crystal	system	theory	remark	quadrupole coupling C_Q of ¹⁷O [MHz]
amorphous InGaZnO4 (cooled at 270 K/ps)	O atom (bonded to 1 Ga and 3 Zn; to 1 Ga and 2 Zn without the defect; 3.73 Å from the defect) at an O vacancy holding two H (charge 0; as two H on metals; the missing O was bonded to 1 In, 1 Ga and 2 Zn; nearest metals Ga at 1.9 Å, Zn at 2.1 Å, Zn at 3.1 Å, In at 3.3 Å and In at 3.4 Å)	LAK on r²SCAN geometries	such values missed their lab check; a learned potential made the glass; includes a lasting rearrangement of the glass	-3.73